First-principles data

LDA run on BaSrPt2As2 (space group P-3m1), neutral Ba vacancy, 24-atom simulation cell (remark: doubtful) finished: average DOS within approximately ±0.4 eV of the Fermi level = 0.627 states/eV per atom
r²SCAN run on BaLaAuSi3 (space group Amm2), Bi incorporated on the Si sublattice (site 1 of 6), 1-in-12 replacement finished: average DOS within approximately ±0.4 eV of the Fermi level = 0.429 states/eV per atom
PBE run on NbAsBr (space group Cm) (remark: doubtful: the cells may differ in a second way, such as a distortion that only some of them made, so their differences needn't come from the stated change) finished: average DOS within approximately ±0.4 eV of the Fermi level = 0.587 states/eV per atom
PBE run on Pt5Au3Ag2 (space group P1) (remark: doubtful) finished: average DOS within approximately ±0.4 eV of the Fermi level = 0.713 states/eV per atom
PBE run on delta-MoN (space group P63mc), neutral N vacancy (site 2 of 2), 32-atom cell finished: average DOS within approximately ±0.4 eV of the Fermi level = 0.447 states/eV per atom
PBEsol run on Li2AgBi (space group F-43m) finished: average DOS within approximately ±0.4 eV of the Fermi level = 0.087 states/eV per atom
PBE run on NaLiFe2As2 (space group P4mm) finished: average DOS within approximately ±0.4 eV of the Fermi level = 0.626 states/eV per atom
PBEsol run on TaV5N6 (space group P-62m) finished: average DOS within approximately ±0.4 eV of the Fermi level = 0.370 states/eV per atom
PBE run on Ti3HfCN3 (space group R3m) finished: average DOS within approximately ±0.4 eV of the Fermi level = 0.359 states/eV per atom
SCAN run on RuIrO4 (space group Cmmm), neutral Ru antisite on the Ir site, in-plane biaxial strain of -1.5%, (100)-oriented ({110} in the tetragonal setting), supercell size 24 atoms finished: average DOS within approximately ±0.4 eV of the Fermi level = 0.455 states/eV per atom
PBE run on Li2AgSn (space group F-43m), Au substituting for Ag, 1 in 8 finished: average DOS within approximately ±0.4 eV of the Fermi level = 0.262 states/eV per atom
PBE run on Li3Au (space group Fm-3m) finished: average DOS within approximately ±0.4 eV of the Fermi level = 0.327 states/eV per atom
RPBE run on 1T-lithium titanium disulfide (space group P-3m1), neutral S vacancy, 36-atom simulation cell finished: average DOS within approximately ±0.4 eV of the Fermi level = 0.459 states/eV per atom
r²SCAN run on Ru11Rh (space group Amm2), neutral Ru vacancy (site 7 of 8), 36-atom simulation cell finished: average DOS within approximately ±0.4 eV of the Fermi level = 0.858 states/eV per atom
optB86b-vdW run on TiNb2TaC4 (space group P2/m), neutral Ti antisite on the Ta site, 32-atom simulation cell finished: average DOS within approximately ±0.4 eV of the Fermi level = 0.338 states/eV per atom
LAK run on MoSi2-type Ti2Zn finished: average DOS within approximately ±0.4 eV of the Fermi level = 0.714 states/eV per atom
PBEsol run on SnSi2Ge3 (space group P3m1), Sb substituting for Sn, 1 in 4 (remark: doubtful) finished: average DOS within approximately ±0.4 eV of the Fermi level = 0.156 states/eV per atom
PBEsol run on nickeline (nickel monoarsenide), (11-20) surface plane, film 3.6 angstroms in thickness finished: average DOS within approximately ±0.4 eV of the Fermi level = 0.516 states/eV per atom
r²SCAN run on B2 ruthenium monoaluminide, neutral Ru antisite on the Al site, 32-atom simulation cell finished: average DOS within approximately ±0.4 eV of the Fermi level = 0.765 states/eV per atom
r²SCAN+SOC run on W4MoN5 (space group Amm2) finished: average DOS within approximately ±0.4 eV of the Fermi level = 0.516 states/eV per atom
optB88-vdW run on TaWSe2Te2 (space group P3m1), N incorporated on the Se sublattice (next to 3 W), +2% equibiaxial strain parallel to (0001), N doping level 12.5% finished: average DOS within approximately ±0.4 eV of the Fermi level = 0.446 states/eV per atom
r²SCAN+D3(BJ)-ATM run on YAgMg (space group P31m), neutral Mg antisite on the Ag site, 27-atom simulation cell finished: average DOS within approximately ±0.4 eV of the Fermi level = 0.824 states/eV per atom
PBE+D3(BJ) run on Mo3ReS8 (space group Pmm2), neutral Mo self-interstitial, 24-atom simulation cell (remark: doubtful: the cells may differ in a second way, such as a distortion that only some of them made, so their differences needn't come from the stated change) finished: average DOS within approximately ±0.4 eV of the Fermi level = 0.318 states/eV per atom
PBEsol run on TaSiC2 (space group P63mc), N incorporated on the C sublattice (3-fold site), 25% N-doped finished: average DOS within approximately ±0.4 eV of the Fermi level = 0.367 states/eV per atom